DFT results

H3PO4-assisted hydrolysis of the Si–N bond in the silicon nitride cluster model Si(NH2)3-NH2 in aqueous solution, 3 further explicit waters, etchant at 1 mol/L, associative path; LC-ωPBE-D3(BJ)/SMD//B3LYP-D4 (remark: this method missed its lab check); free energy of the Si–O bond-forming transition state TS1 relative to the isolated reactants at 25 °C: -3.3 kJ mol⁻¹; Gibbs free energy of the first intermediate (adduct) relative to the separated reactants at 25 °C: -23.1 kJ mol⁻¹; Gibbs free energy of the second intermediate (adduct) relative to the separated reactants at 25 °C: -78.0 kJ mol⁻¹; Gibbs free energy of TS3 (H transfer) relative to the separated reactants at 25 °C: -74.0 kJ mol⁻¹